α-cristobalite SiO2(101) with 4.9 single silanols per nm², N atom (in C6H19GaHfN3O2; bonded to 2 C and Hf; one of 3 alike) of the adsorbed product of the step Ga-O-H* + Hf(NMe2)4 → Ga-O-Hf(NMe2)3* + HNMe2 (earlier: GaMe3 binds at O-H and loses Me as CH4, then H2O replaces the grafted group's Me with OH, releasing CH4 (twice)), coverage 0.61 per nm² by PBEsol ΔSCF on r2SCAN+rVV10 geometries (remark: not checked against measurements; the product may have lower forms) -> core-level shift (CLS) of N 1s referenced to the N atom with 2 C and one Hf as nearest neighbors in an isolated Hf(NMe2)4 molecule 0.32 eV